When Ga at the Mg position (GaMg) in cubic TiMg6O8 (No. 225) (x_Ga = 16.7%) is calculated with PBEsol+U, the M_tot per cell is 1 μB and the highest spin moment of any atom is 0.639 μB.

We ran HSE06 hybrid DFT on a neutral H interstitial defect (H_i) in rhombohedral CrTi4CN4 (No. 166) (40 atoms/cell) and found that its M_tot per cell is 7.455 μB and its highest spin moment of any atom is 2.477 μB.

We ran r2SCAN+rVV10 on Cr substituting for Mg (6-fold site) in Mg3Nb6O11 (P-3m1) (1 in 6) (remark: doubtful: the moment doesn't fit the electron count, so bands are partly filled on this k-mesh) and found that its M_tot per cell is 2.381 μB and its highest spin moment of any atom is 2.509 μB.

We ran r2SCAN meta-GGA on a neutral Ar interstitial defect (Ar_i) in rhombohedral FeBa3O4 (No. 167) (32 atoms/cell) and found that its M_tot per cell is 16 μB and its highest spin moment of any atom is 3.229 μB.